First-principles data

* AuCsBr2Cl in #139: DFT-HSE06 calculated least direct gap 0.80 eV, calculated band gap with spin-orbit coupling 0.73 eV, calculated least direct gap with spin-orbit coupling 0.77 eV
* HfN in #194: DFT-r2SCAN (remark: metallic, and in good metals electrons carry most of the heat) electronic thermal conductivity by Wiedemann Franz at 300 K 43 W/(m K), bulk over shear modulus 1.62, longitudinal sound speed 6.06 km/s, transverse sound speed 3.53 km/s, mean sound speed 3.91 km/s, Debye temperature 514 K, minimum lattice thermal conductivity 1.4 W/(m K); vs measured: HfN (Fm-3m): Debye temperature 421 K (calorimetric)
* AgRbSbCl6 in #149: r2SCAN+rVV10 shifted to the HSE06 gap refractive index at long wavelengths 1.91, electronic permittivity 3.65, refractive index at 589 nm 1.93, birefringence at long wavelengths 0.014, birefringence at 589 nm 0.118, onset of direct absorption at 1 per μm 0.99 eV
* Bi4TeS5 in C2/m: r2SCAN+rVV10 shifted to the HSE06 gap refractive index at long wavelengths 4.16, electronic permittivity 17.3, refractive index at 589 nm 3.79, birefringence at long wavelengths 0.711, birefringence at 589 nm 0.505, onset of direct absorption at 1 per μm 1.15 eV
* ZnCdO2 in #160: DFT-r2SCAN volume 13.9 Å³/atom
* Al3Ga8Sr3 in #71: DFT-r2SCAN calculated band gap 0.00 eV
* RuZrY2 in #44: DFT-r2SCAN resistivity times mean free path along worst axis 19.7 ×10⁻¹⁶ Ω m²
* PaTlBr6 in #148: r2SCAN+rVV10 quadrupole coupling size (Br) 71.0 MHz, highest NQR line (Br) 36.7 MHz
* CdSrF4 in #88: r2SCAN shifted to the HSE06 gap onset of direct absorption at 1 per μm 6.99 eV, calculated onset above band gap 0.56 eV, onset of direct absorption at 10 per μm 7.36 eV, direct absorption at 589 nm 0.00 per μm, efficiency of an ideal solar cell 0.5 μm thick by direct absorption 0.0 %
* K3PrTb2O6 in C2/m: DFT-r2SCAN hole mass (at 3° from a) 2.2 m_e, hole mass (along b) 2.5 m_e, hole mass (at 3° from the normal to the ab plane) 8.5 m_e
* In4Pd2SrBa in #38: DFT-r2SCAN elastic constant (C11) 84.9 GPa, elastic constant (C12) 53.1 GPa, elastic constant (C13) 25.8 GPa, elastic constant (C22) 94.5 GPa, elastic constant (C23) 37.7 GPa, elastic constant (C33) 47.1 GPa
* MnCs2P2O7 in #62: DFT-HSE06 sizes of the largest moments within atomic spheres (Mn) 4.17 μB
* C20H14CuN10O14S4 in #2: r2SCAN+rVV10 elastic constant (C11) 20.8 GPa, elastic constant (C12) 6.8 GPa, elastic constant (C13) 14.5 GPa, elastic constant (C22) 30.0 GPa, elastic constant (C23) 8.0 GPa, elastic constant (C33) 21.0 GPa
* Ga4Zn3RhLa2 in #115: DFT-r2SCAN resistivity times mean free path along worst axis 19.2 ×10⁻¹⁶ Ω m²
* MoCuF6 in #2: r2SCAN+U shear modulus 21.3 GPa, Young's modulus 51.9 GPa, Poisson ratio 0.22, density 4.41 g/cm³, hydrostatic bulk modulus 26.5 GPa, universal anisotropy index 3.1
* ZrMnLa2S6 in #14: DFT-r2SCAN largest spin moment within a sphere 4.27 μB, best other order less best altermagnet -5.2 meV per magnetic atom
* Ga4Sr in #139: DFT-r2SCAN interband ε2 (0.5 eV) 42, interband ε2 (0.75 eV) 30, interband ε2 (1 eV) 18, interband ε2 (1.25 eV) 16, interband ε2 (1.5 eV) 22, interband ε2 (2 eV) 27
* V2TiB2 in #127: DFT-r2SCAN bulk modulus 234 GPa
* C2H12ClNNa2O8P2 in #11: DFT-HSE06 calculated least direct gap 6.98 eV, calculated band gap with spin-orbit coupling 6.98 eV
* AgNi2GaF8 in Cmmm: r2SCAN+U density 5.05 g/cm³
* clinopyroxene NaGe2VO6: r2SCAN+U field gradient Vzz (Na) 0.93 ×10²¹ V/m², field gradient's asymmetry (Na) 0.24, quadrupole coupling size (Na) 2.33 MHz, highest NQR line (Na) 1.18 MHz, field gradient Vzz (Ge) -6.98 ×10²¹ V/m², field gradient's asymmetry (Ge) 0.26
* AlAuMgCa in #38: DFT-r2SCAN plasma frequency 4.05 eV, rms Fermi velocity 6.27 ×10⁵ m/s, resistivity times mean free path 20.0 ×10⁻¹⁶ Ω m², lowest plasma frequency 3.58 eV, highest plasma frequency 4.40 eV, resistivity times mean free path along best axis 17.3 ×10⁻¹⁶ Ω m²
* MoYB4 in #55: DFT-r2SCAN mean electron effective mass 0.57 m_e
* Pt2CaSr3 in #12: DFT-r2SCAN field gradient Vzz (Ca) -0.41 ×10²¹ V/m², field gradient's asymmetry (Ca) 0.18, quadrupole coupling size (Ca) 0.409 MHz, highest NQR line (Ca) 0.087 MHz
* Fe3Cr in #71: DFT-r2SCAN site moments (Cr) -2.09 μB
* CoMoP in #11: DFT-r2SCAN net magnetic moment 0.03 μB/atom
* V2Ni2O7 in #12: r2SCAN+U bulk over shear modulus 2.73, longitudinal sound speed 6.87 km/s, transverse sound speed 3.41 km/s, mean sound speed 3.83 km/s, Debye temperature 500 K, minimum lattice thermal conductivity 1.5 W/(m K)
* C6H10N18O2 in P-1: r2SCAN+rVV10 field gradient Vzz (O) 26.5 ×10²¹ V/m², field gradient's asymmetry (O) 0.21, quadrupole coupling size (O) 16.4 MHz, highest NQR line (O) 4.87 MHz
* CoTiP2O8 in #2: r2SCAN+U mean electron effective mass 13.00 m_e
* Tm5Co4Ge10 in P4/mbm: DFT-r2SCAN nearest neighbours (Co–Ge) 2.30 Å, nearest neighbours (Tm–Ge) 2.81 Å
* Zr3CNS in #164: DFT-r2SCAN states at the Fermi level 0.30 per eV per atom
* InMg3N in #221: DFT-r2SCAN electrons per atom (filled shells, In 5s) 1.7, band centre from the Fermi level (filled shells, In 5s) -5.89 eV, electrons per atom (filled shells, In 5p) 3.4, band centre from the Fermi level (filled shells, In 5p) -2.22 eV, electrons per atom (filled shells, N 2p) 4.9, band centre from the Fermi level (filled shells, N 2p) -3.43 eV